{"formula": "In2AlGaO6", "sg": "R3", "xc": "r²SCAN", "computed energy band gap [eV]": 2.8}